## PdSbSe (P2$_1$3, #198)
r2SCAN meta-GGA results
superconducting energy gap: 0.062 meV
λ$_L$: 81 nm
coherence length ξ: 850 nm
electronic heat capacity coefficient renormalised by electron-phonon coupling: 5.5 mJ/(K² mol of formula units)
N_↑(E$_F$) + N_↓(E$_F$): 0.54 per eV per atom
unscreened plasma energy ħω_pl: 2.9 eV

## NiIr$_2$ (Immm, #71)
r2SCAN meta-GGA results
superconducting energy gap: 0.026 meV
λ$_L$: 36 nm
coherence length ξ: 2600 nm
electronic heat capacity coefficient renormalised by electron-phonon coupling: 9.6 mJ/(K² mol of formula units)
N_↑(E$_F$) + N_↓(E$_F$): 0.99 per eV per atom
unscreened plasma energy ħω_pl: 6.3 eV

## LaNiSi2 (Cmcm)
r2SCAN meta-GGA results
superconducting energy gap: 0.070 meV
λ$_L$: 54 nm
coherence length ξ: 1100 nm
electronic heat capacity coefficient renormalised by electron-phonon coupling: 5.8 mJ/(K² mol of formula units)
N_↑(E$_F$) + N_↓(E$_F$): 0.43 per eV per atom
unscreened plasma energy ħω_pl: 4.3 eV

## Ti$_3$N (R$\bar{3}$c, #167)
r2SCAN meta-GGA results
superconducting energy gap: 0.55 meV
relative width of the superconducting gap distribution: 35 %
λ$_L$: 89 nm
coherence length ξ: 56 nm
electronic heat capacity coefficient renormalised by electron-phonon coupling: 11 mJ/(K² mol of formula units)
N_↑(E$_F$) + N_↓(E$_F$): 0.76 per eV per atom

## W$_2$CoB$_2$ (Immm, #71)
r2SCAN meta-GGA results
superconducting energy gap: 0.017 meV
λ$_L$: 51 nm
coherence length ξ: 3600 nm
electronic heat capacity coefficient renormalised by electron-phonon coupling: 7.9 mJ/(K² mol of formula units)
N_↑(E$_F$) + N_↓(E$_F$): 0.50 per eV per atom
unscreened plasma energy ħω_pl: 4.5 eV

## Al$_5$Ge (Cmmm, #65)
r2SCAN meta-GGA results
superconducting energy gap: 0.66 meV
relative width of the superconducting gap distribution: 44 %
λ$_L$: 24 nm
coherence length ξ: 260 nm
electronic heat capacity coefficient renormalised by electron-phonon coupling: 8.9 mJ/(K² mol of formula units)
N_↑(E$_F$) + N_↓(E$_F$): 0.37 per eV per atom

## anti-rutile dititanium nitride
r2SCAN meta-GGA results
superconducting energy gap: 0.035 meV
λ$_L$: 58 nm
coherence length ξ: 1700 nm
electronic heat capacity coefficient renormalised by electron-phonon coupling: 4.3 mJ/(K² mol of formula units)
N_↑(E$_F$) + N_↓(E$_F$): 0.45 per eV per atom
unscreened plasma energy ħω_pl: 3.9 eV

## V6SnSb (Pm-3)
r2SCAN meta-GGA results
superconducting energy gap: 2.1 meV
relative width of the superconducting gap distribution: 55 %
λ$_L$: 94 nm
coherence length ξ: 12 nm
electronic heat capacity coefficient renormalised by electron-phonon coupling: 35 mJ/(K² mol of formula units)
N_↑(E$_F$) + N_↓(E$_F$): 0.92 per eV per atom